{"compound": "appearance of I⁺ from gaseous CHBrI₂ under electron impact (co-products: CHBrI + 2 e⁻)", "method": "PBE0-D3(BJ)//ωB97X-D3(BJ)", "reaction threshold energy from thermochemistry at 0 K [eV]": 12.22}
{"compound": "the gas-phase dissociative electron attachment e⁻ + SiHF2Cl → SiHFCl + F⁻", "method": "B2GP-PLYP-D3(BJ)//ωB97X-D3(BJ)", "remark": "not checked against measurements", "reaction threshold energy from thermochemistry at 0 K [eV]": 3.42}
{"compound": "the gas-phase dissociative ionization e⁻ + MoCl5(NH2) → MoCl5⁺ + NH2 + 2 e⁻", "method": "PBE0-D3(BJ)//ωB97X-D3(BJ)", "remark": "not checked against measurements", "reaction threshold energy from thermochemistry at 0 K [eV]": 10.55}
{"compound": "ionizing electron–Ti(NH₂)₄ collision in the gas phase that yields the Ti(NH₂)₃ cation, a neutral NH₂ fragment and 2 free electrons", "method": "PBE0-D3(BJ)//ωB97X-D3(BJ)", "remark": "not checked against measurements", "reaction threshold energy from thermochemistry at 0 K [eV]": 9.89}
{"compound": "appearance of F⁺ from gaseous C₂F₅COF under electron impact (co-products: CF₃CFCFO + 2 e⁻)", "system": "parent molecule: pentafluoropropionyl fluoride", "method": "ωB97M-V//ωB97X-D3(BJ)", "reaction threshold energy from thermochemistry at 0 K [eV]": 22.02}
{"compound": "gas-phase dissociative electron attachment e⁻ + MoCpF2 → MoCpF + F⁻", "method": "ωB97M-V//ωB97X-D3(BJ)", "remark": "not checked against measurements; a ground state's spin is unsure", "reaction threshold energy from thermochemistry at 0 K [eV]": 1.48}
{"compound": "the gas-phase dissociative ionization e⁻ + Nb(O)H2 → NbH2⁺ (rearranged) + O + 2 e⁻", "method": "ωB97M-V//ωB97X-D3(BJ)", "remark": "not checked against measurements; unsure, as CCSD(T) disagrees", "reaction threshold energy from thermochemistry at 0 K [eV]": 14.67}
{"compound": "the gas-phase dissociative ionization e⁻ + SiHF2 → SiF2⁺ + H + 2 e⁻", "method": "ωB97M-V//ωB97X-D3(BJ)", "remark": "not checked against measurements", "reaction threshold energy from thermochemistry at 0 K [eV]": 12.35}
{"compound": "the gas-phase dissociative electron attachment e⁻ + Ta(NtBu)(NH2) → Ta(NH2)⁻ + NtBu", "method": "ωB97M-V//ωB97X-D3(BJ)", "remark": "not checked against measurements", "reaction threshold energy from thermochemistry at 0 K [eV]": 5.56}
{"compound": "electron-induced dipolar dissociation of gaseous WO₂I₂ into O⁻ and WOI₂⁺", "method": "B2GP-PLYP-D3(BJ)//ωB97X-D3(BJ)", "remark": "not checked against measurements", "reaction threshold energy from thermochemistry at 0 K [eV]": 13.89}
{"compound": "gas-phase dissociative ionization e⁻ + GeMeF → GeMe⁺ + F + 2 e⁻", "method": "CCSD(T)//ωB97X-D3(BJ)", "remark": "not checked against measurements", "reaction threshold energy from thermochemistry at 0 K [eV]": 12.47}
{"compound": "reaction Ir(CO)(PF₃)(g) + e⁻ → Ir(PF₃)(g) + CO⁺(g) + 2e⁻", "method": "ωB97M-V//ωB97X-D3(BJ)", "remark": "not checked against measurements", "reaction threshold energy from thermochemistry at 0 K [eV]": 16.12}
{"compound": "reaction IrF(CO)₂(g) + e⁻ → IrF(CO)⁻(g) + CO(g)", "method": "B2GP-PLYP-D3(BJ)//ωB97X-D3(BJ)", "remark": "not checked against measurements", "reaction threshold energy from thermochemistry at 0 K [eV]": -0.47}
{"compound": "electron-impact ion-pair formation of Co⁺ and F⁻ from gas-phase CoF", "method": "CCSD(T)//ωB97X-D3(BJ)", "remark": "not checked against measurements; a ground state's spin is unsure", "reaction threshold energy from thermochemistry at 0 K [eV]": 8.88}
{"compound": "gas-phase dissociative electron attachment e⁻ + SiHMe2Cl → SiHMeCl⁻ + CH3", "method": "PBE0-D3(BJ)//ωB97X-D3(BJ)", "remark": "not checked against measurements", "reaction threshold energy from thermochemistry at 0 K [eV]": 2.28}
{"compound": "electron-attachment-induced fragmentation of vapor-phase COCl₂ into CCl₂⁻ and neutral O", "method": "ωB97M-V//ωB97X-D3(BJ)", "remark": "not checked against measurements", "reaction threshold energy from thermochemistry at 0 K [eV]": 5.65}